DFT results

At the PBEsol level, AsSn3Te7Zr [Cm] (far configuration) shows a d_min(As–As) of 6.710 Å.